First-principles data

When CsK$_{3}$Se$_{2}$ (P$\bar{4}$m2, no. 115) is calculated with DFT-LDA, the effective mass of electrons is 0.30 m0.

We ran r2SCAN+D3(BJ)-ATM on Bi$_{2}$Si$_{2}$O$_{7}$ (C2/m, no. 12) and found that its effective mass of electrons is 0.70 m0.

When La$_{4}$Ge$_{2}$Br$_{3}$Cl (Cm, no. 8) is calculated with DFT (r2SCAN) (remark: doubtful), the effective mass of electrons is 0.39 m0.

When MgHg$_{2}$Zn$_{2}$O$_{5}$ (R3m, no. 160) is calculated with hybrid DFT (HSE06), the effective mass of electrons is 0.17 m0.

When MgHgSi$_{2}$Sb$_{4}$ (I$\bar{4}$, no. 82) is calculated with MN15-L (remark: doubtful), the effective mass of electrons is 0.14 m0.

We ran DFT (PBEsol) on LuInN$_{2}$ (I4$_{1}$/amd, no. 141) and found that its effective mass of electrons is 0.14 m0.

When Ba$_{2}$Ag$_{5}$BiS$_{6}$ (C2/m, no. 12) is calculated with BEEF-vdW, the effective mass of electrons is 0.62 m0.

When InGaAl3N5 (Imm2) is calculated with DFT (r2SCAN), the effective mass of electrons is 0.26 m0.

When LiLaRhSb (F$\bar{4}$3m, no. 216) is calculated with mBEEF, the effective mass of electrons is 0.43 m0.

We ran DFT (r2SCAN) on SrPbMo$_{2}$O$_{8}$ (I$\bar{4}$, no. 82) and found that its effective mass of electrons is 1.70 m0.

We ran HISS on Na$_{2}$MoO$_{2}$Se$_{2}$ (C2/c, no. 15) (remark: doubtful: it relaxed to a cell whose proportions differ from the given one's by over 8%) and found that its effective mass of electrons is 1.26 m0.

We ran PBEsol+D3(BJ) on Li$_{2}$Ba$_{2}$PAs (P$\bar{6}$m2, no. 187) and found that its effective mass of electrons is 0.34 m0.

We ran TASK on HfPtSi (F$\bar{4}$3m, no. 216) and found that its effective mass of electrons is 1.00 m0.

We ran DFT (PBEsol) on CaPb$_{2}$SnTe$_{4}$ (P2/m, no. 10) (remark: doubtful) and found that its effective mass of electrons is 0.12 m0.

We ran DFT (r2SCAN) on Cd$_{5}$SSe$_{4}$ (I$\bar{4}$, no. 82) and found that its effective mass of electrons is 0.10 m0.

We ran DFT-LDA on CaCAs$_{2}$ (R$\bar{3}$m, no. 166) (remark: doubtful) and found that its effective mass of electrons is 0.17 m0.

We ran DFT (r2SCAN) on Ba$_{2}$MgCaSe$_{4}$ (P2/m, no. 10) and found that its effective mass of electrons is 0.43 m0.

We ran DFT (r2SCAN) on Rb$_{2}$CdZn$_{2}$O$_{4}$ (C2/m, no. 12) and found that its effective mass of electrons is 0.33 m0.

When Cs$_{2}$TlCl$_{5}$ (I4mm, no. 107) is calculated with HLE16, the effective mass of electrons is 1.18 m0.

We ran BLYP on Ag$_{4}$SSe (P4mm, no. 99) (remark: doubtful: it relaxed to a cell whose proportions differ from the given one's by over 8%) and found that its effective mass of electrons is 0.83 m0.

When Ca$_{3}$Zn$_{5}$S$_{5}$Se$_{3}$ (P3m1, no. 156) is calculated with DFT (r2SCAN), the effective mass of electrons is 0.22 m0.

When Be$_{4}$SO$_{3}$ (Amm2, no. 38) is calculated with DFT (PBEsol), the effective mass of electrons is 0.50 m0.

We ran DFT (PBEsol) on AlInGaBAs4 (Pm) (remark: doubtful: the gap is so narrow that the bands may be inverted) and found that its effective mass of electrons is 0.20 m0.

We ran hybrid DFT (HSE06) on CsCdYF$_{6}$ (P312, no. 149) and found that its effective mass of electrons is 0.63 m0.